Simulation summary

Task: estimate the GGA-PBEsol result for NiCu<sub>6</sub>Ru<sub>2</sub> in Immm, orthorhombic.
Answer: V/N 11.8 Å3/atom

Task: estimate the r2SCAN meta-GGA result for MgHfAs in Fmmm.
Answer: lattice parameter a 5.847 angstrom, cell length b 5.863 angstrom, c-axis length 14.03 angstrom, calculated density 7.669 g/cm3, mean nearest-neighbour distance 2.726 angstrom and average distance d<sub>avg</sub> from As to the 9 nearest atoms 2.878 angstrom

Q: What does SevenNet-l3i5 (machine-learned potential) give for Nb<sub>2</sub>TiVS<sub>5</sub>O<sub>3</sub> in Cm, monoclinic?
A: The V/N is 17.8 Å3/atom.

Task: estimate the GGA-PBEsol result for Ti<sub>Sn</sub> in IrSn<sub>2</sub> in Fm-3m, cubic (site fraction 1/16) (remark: doubtful).
Answer: substitutional energy -1.09 eV

Task: estimate the MACE-MPA-0 (machine-learned potential) result for Zr<sub>4</sub>ZnIn in C2/m, monoclinic.
Answer: V/N 21.5 Å3/atom

Q: What does GGA-PBEsol give for SrNiAl<sub>2</sub> in R-3m, rhombohedral?
A: The density of states within about 0.4 eV of the Fermi energy is 0.675 states/eV per atom.

Q: What does vdW-DF2 give for IrRh2Pt12 in I4/m?
A: The formation enthalpy is 0.01 eV/atom.

Q: What does MACE-MPA-0 (machine-learned potential) give for Mn<sub>2</sub>CoZn in P4mm, tetragonal?
A: The formation enthalpy is -0.01 eV/atom.